Calculated properties

With RPBE//r2SCAN+rVV10, we obtain for the reaction CH3* + H* → CH4(g) (recombinative desorption) at neighbouring atoms of two dimers in one row (Ge-CH3 and Ge-H) on otherwise H-covered Ge(001)-2×1 (2.56 nm² cell) (remark: r2SCAN+rVV10 missed its lab check on barriers) a forward reaction barrier, E_a,fwd of 2.29 eV and an E_b,rev referenced to the adsorbed products of 1.63 eV.

With HSE06-D3(BJ)//r2SCAN+rVV10 with a ωB97M-V cluster correction, we obtain for the etch step (*GeH)(*Si)2Si(OH) + HF(g) + H2O(g) → (*Si)2SiF(OH) + *GeH2 + H2O(g) (HF breaking the Si-Ge dimer bond, with H2O as the proton's relay) on dimerized Si0.5Ge0.5(100) with OH at the Si end and H at the Ge end of each dimer, on alternating sides of the row (attack on the 2.47 Å bond of Si, initial distances to O, Si, Si and Ge of 1.66, 2.35, 2.36 and 2.47 Å respectively, 1.22 nm² slab cell) (remark: r2SCAN+rVV10 missed its lab check on barriers; one random arrangement of the alloy) a barrier height ΔE‡ above the adsorbed pre-reaction complex of 0.89 eV, a ΔE_TS vs. isolated reactants of -0.24 eV, a reverse activation barrier with respect to the adsorbed final state of 1.62 eV and an overall reaction barrier, taken as the greatest climb from any state to a later one on the energy profile including desorption of 0.89 eV.

Calculations on the etch step (*N)2(*NH)Sn(NH2) + HF(g) + H2O(g) → (*N)2(*NH)SnF + H2O(g) + NH3(g) (HF replacing NH2, with H2O as the proton's relay; Sn in place of the reacting Si atom) on β-Si3N4(0001) slab capped with 6.0 NH2/nm² and 6.0 NH/nm² (lateral cell size: 1.50 nm²) with HSE06-D3(BJ)//r2SCAN+rVV10 with a CCSD(T) cluster correction (remark: r2SCAN+rVV10 missed its lab check on barriers; a proton is already shared or passed in the adsorbed state) yield a barrier height ΔE‡ above the adsorbed pre-reaction complex of 0.50 eV.

With rev-vdW-DF2//r2SCAN+rVV10, we obtain for the reaction O-VOCl2* + H2O + H2O → O-VOCl(OH)* + HCl + H2O (co-reactant's ligand exchange; following O-H* + VOCl3 → O-VOCl2* + HCl; the grafted V is bonded to one O of the surface) on alpha-cristobalite SiO2 (101) surface, single silanol coverage 4.9 /nm² (1.63 nm² simulation cell) (remark: r2SCAN+rVV10 missed its lab check on barriers) a ΔE‡ (from the adsorbed state) of 0.56 eV, an energy of the transition state above the separated reactants of -0.55 eV, an E_b,rev referenced to the adsorbed products of 0.06 eV and an energetic span of the reaction path, desorption included (largest rise from any state to a later one) of 1.17 eV.

With r2SCAN+rVV10, we obtain for the reaction O-H* + Ti(NEtMe)4 → O-Ti(NEtMe)3* + HNEtMe (first ligand exchange) on hydroxylated anatase TiO2(001), with 4.7 terminal OH per nm² (1.28 nm² cell) (remark: this method missed its lab check on barriers; no saddle was found) an E_a (relative to the path's starting point) of 0.00 eV and an energetic span of the reaction path, desorption included (largest rise from any state to a later one) of 0.18 eV.

Calculations on the reaction B(C2H5)2* → BH(C2H5)* + C2H4(g) (β-hydride elimination; the group's β H atom goes to the B atom that bore the alkyl) at the two atoms of one dimer (Si-B(C2H5)2 and Si-H) on otherwise H-terminated Si(001)-(2×1) (computational cell spanning 2.36 nm^2) with r2SCAN+rVV10 (remark: not checked against measurements; a lower path may exist; no saddle was found) yield a barrier height ΔE‡ of 1.71 eV.

Calculations on the reaction SiCl4 → SiCl3* + Cl* (dissociative adsorption) on clean iridium (111) surface (1.02 nm² simulation cell) with RPBE//r2SCAN+rVV10 (remark: r2SCAN+rVV10 missed its lab check on barriers) yield a ΔE‡ (from the adsorbed state) of 0.01 eV, an energy of the transition state above the separated reactants of 0.80 eV, an activation energy of the reverse reaction of 0.92 eV and an energetic span of the reaction path (largest rise from any state to a later one) of 0.80 eV.

With RPBE//r2SCAN+rVV10, we obtain for the reaction AlCH3(g) + H* → AlH(CH3)* (insertion in a surface bond) at a surface N atom on AlN (000-1) surface, H-covered (3/4 of top-layer atoms capped by H, 1.00 nm² supercell) (remark: not checked against measurements) an intrinsic activation energy (adsorbed state to transition state) of 0.75 eV, a ΔE_TS (vs. separated reactants) of -0.09 eV and an activation barrier for the reverse reaction of 2.02 eV.

With RPBE//r2SCAN+rVV10, we obtain for the reaction C2H5* → H* + C2H4(g) (β-hydride elimination; the group's β H atom goes to the Si atom that bore the alkyl) at the two atoms of one dimer (Si-C2H5 and Si-H) on otherwise H-saturated 3C-SiC(001)-2×1 slab (1.52 nm² simulation cell) (remark: not checked against measurements; a lower path may exist; other bonds change too) a forward reaction barrier, E_a,fwd of 3.64 eV and an E_b,rev referenced to the adsorbed products of 1.20 eV.

Calculations on the etch step *RuO2 + *F → RuO2F(g) (the Ru is an adatom, and takes F from the terrace) on Ru(0001) with its terrace covered by 4.0 F per nm² (in-plane supercell area: 1.01 nm2) with rev-vdW-DF2//r2SCAN+rVV10 (remark: not checked against measurements; a lower path may exist; a structure isn't fully relaxed; the products lie above the transition state; the saddle covers only part of the step) yield a ΔE‡ of 0.28 eV.

With rev-vdW-DF2//r2SCAN+rVV10, we obtain for the etch step CH3Cl(g) → CH3 (on 1 Ti) + Cl (on 1 Ti) (CH3Cl breaking its C-Cl bond) on bare TiN(100) (1.16 nm² cell) (remark: not checked against measurements; its electronic state is in doubt) a barrier height measured from the adsorbed state of 0.43 eV, a ΔE_TS (relative to the separated reactants) of -0.02 eV, an activation energy of the reverse reaction of 1.74 eV and an effective barrier, defined as the largest rise from any state to a later state of 0.43 eV.

With rev-vdW-DF2//r2SCAN+rVV10, we obtain for the reaction O-GaEt2* + O3 → O-GaEt(CH2CH2-OOOH)* (oxidant's insertion; following O-H* + GaEt3 → O-GaEt2* + C2H6; the grafted Ga is bonded to one O and one OH of the surface) on hydroxylated β-Ga2O3(010) with 5.8 terminal and 5.8 bridging OH/nm² (1.37 nm² simulation cell) (remark: not checked against measurements; a higher saddle may lie on the way; a lower path may exist; an electron probably moves on adsorption; one determinant describes ozone poorly; the surface has already gained unpaired spins) a ΔE‡ (from the adsorbed state) of 0.81 eV.

With r2SCAN+rVV10, we obtain for the etch step *Pt + *OH + HBr(g) → *Pt-Br + H2O(g) (HBr turning OH into H2O; once the site has reacted with 1 HBr) on Pt(111) with a (2×2)-O adlayer at 0.25 ML in fcc hollows (in-plane supercell area: 1.07 nm2) (remark: not checked against measurements; no saddle was found; the barrier from the intact adsorbed state is unknown) an activation barrier from the start of the path of 0.00 eV.

Calculations on the ligand transfer F* + BCl3 → Cl* + BFCl2, which hands Cl to a top Al atom (originally bonded to 2 O and 2 F; already with 1 Cl in place of as many F) on (0001) surface of fluorinated α-Al2O3, 10.2 F atoms/nm² (in-plane supercell area: 1.37 nm2) with RPBE//r2SCAN+rVV10 (remark: r2SCAN+rVV10 missed its lab check on barriers; a lower path may exist; the saddle may be that of another motion; the starting surface has a lower form) yield a barrier height measured from the adsorbed state of 2.81 eV, a ΔE_TS (relative to the separated reactants) of 3.24 eV, a reverse barrier height referenced to the adsorbed products of 2.19 eV and an effective barrier including desorption, defined as the largest rise from any state to a later state of 3.24 eV.

With HSE06-D3(BJ)//r2SCAN+rVV10, we obtain for the reaction SiH4(g) + NH2* → NH(SiH3)* + H2(g) (exchange with a surface group; the molecule's Si atom gives one of its own H atoms to the leaving group, and takes the surface's) at a surface Ga atom on otherwise uncovered (10-10) surface of GaN (with an H-terminated N neighbour, 1.32 nm² supercell) (remark: not checked against measurements; a higher saddle may lie on the way; the reference surface relaxed to a lower form; the saddle covers only a later part of the step; the surface rearranged as it relaxed) an E_a (relative to the path's starting point) of 2.69 eV and an energy of the transition state above the separated reactants of 0.31 eV.

With HSE06-D3(BJ)//r2SCAN+rVV10, we obtain for the reaction SiH3CH3(g) → SiH2CH3* + H* (dissociative adsorption) at the two atoms of one dimer (bare Ge and bare Ge) on clean Ge0.875Sn0.125(001)-2×1, strained to the lattice of Ge (−1.9%) (2.56 nm² cell) (remark: r2SCAN+rVV10 missed its lab check on barriers; a lower path may exist; one random arrangement of the alloy) a ΔE‡ (from the adsorbed state) of 0.81 eV, an energy of the transition state above the separated reactants of 0.19 eV, an activation energy of the reverse reaction of 1.70 eV and an energetic span of the reaction path (largest rise from any state to a later one) of 0.81 eV.

Calculations on the reaction H2S(g) → SH* + H* (dissociative adsorption; SH goes to the Ga atom and H to the As atom) at two bonded surface atoms (bare Ga and bare As) on clean GaAs(110) (1.35 nm² cell) with r2SCAN+rVV10 (remark: this method missed its lab check on barriers) yield a ΔE‡ (from the adsorbed state) of 0.98 eV, an energy of the transition state above the separated reactants of 0.12 eV and an activation energy of the reverse reaction of 1.07 eV.

Calculations on the ligand transfer F* + TiCl4 → Cl* + TiFCl3, which hands Cl to a top Zr atom (originally bonded to 5 F and 3 O; already with 1 Cl in place of as many F) on F-covered monoclinic ZrO2(-111), 18.0 F atoms/nm² (in-plane supercell area: 1.33 nm2) with HSE06-D3(BJ)//r2SCAN+rVV10 (remark: r2SCAN+rVV10 missed its lab check on barriers; the saddle may be that of another motion; the starting surface has a lower form; the surface is metastable, as it has a lower form) yield a barrier height measured from the adsorbed state of 0.33 eV, a ΔE_TS (relative to the separated reactants) of -0.35 eV and a reverse reaction barrier with an intermediate as the initial state of 0.18 eV.

With RPBE//r2SCAN+rVV10, we obtain for the etch step (*C)2(*CF)CF + HF(g) → (*C)(*CF)CF2 + *CH (HF breaking the C-C back bond) on (2×1)-reconstructed diamond(100), dimer atoms each terminated by one F (lateral cell size: 1.01 nm²) (remark: r2SCAN+rVV10 missed its lab check on barriers) a barrier height ΔE‡ above the adsorbed pre-reaction complex of 7.52 eV, a ΔE_TS vs. isolated reactants of 7.59 eV, a reverse barrier height of 2.05 eV and an overall E_a (max. rise from any state to a later state) of 7.59 eV.

With RPBE//r2SCAN+rVV10, we obtain for the etch step *La + *OH + HF(g) → *La-F + H2O(g) (HF turning OH into H2O; once the site has reacted with 1 HF) on adsorbate-free hexagonal La2O3(0001) (lateral cell size: 1.20 nm²) (remark: not checked against measurements; a barrierless path may exist; a higher saddle may lie on the way; no saddle was found) a ΔE‡ relative to the initial state of the path of 0.39 eV.

Calculations on the reaction O-H* + O-Sn(NMe2)3* → (O)2Sn(NMe2)2* + HNMe2 (later ligand exchange; following O-H* + Sn(NMe2)4 → O-Sn(NMe2)3* + HNMe2; the grafted Sn is bonded to two O of the surface) on hydroxylated m-HfO2(-111) with 2.3 terminal and 2.3 bridging OH groups per nm² (1.31 nm² simulation cell) with ωB97M-V//r2SCAN+rVV10 (remark: r2SCAN+rVV10 missed its lab check on barriers) yield a forward reaction barrier, E_a,fwd of 1.50 eV and an E_b,rev referenced to the adsorbed products of 0.60 eV.

Calculations on the reaction In(CH3)2* → InCH3* + CH3* (decomposition of an adsorbed fragment; the group's CH3 moves to a surface In atom that is three or more bonds from its site, and its In atom bonds to a surface In atom that is bonded to its site) at two bonded surface atoms (In-CH3 and As-In(CH3)2) on otherwise uncovered (110) surface of InAs (1.57 nm² simulation cell) with rev-vdW-DF2//r2SCAN+rVV10 (remark: r2SCAN+rVV10 missed its lab check on barriers) yield a forward reaction barrier, E_a,fwd of 0.58 eV and an activation energy of the reverse reaction of 0.29 eV.

Calculations on the reaction Cl(g) + H* → HCl(g) (abstraction by a radical) at a surface Ge atom on H-terminated Ge(001)-(2×1) (2.56 nm² simulation cell) with r2SCAN+rVV10 (remark: this method missed its lab check on barriers; no saddle was found; the barrier from the intact adsorbed state is unknown; the path is probably at a poor site) yield an E_a (relative to the path's starting point) of 0.00 eV and an energetic span of the reaction path, desorption included (largest rise from any state to a later one) of 0.24 eV.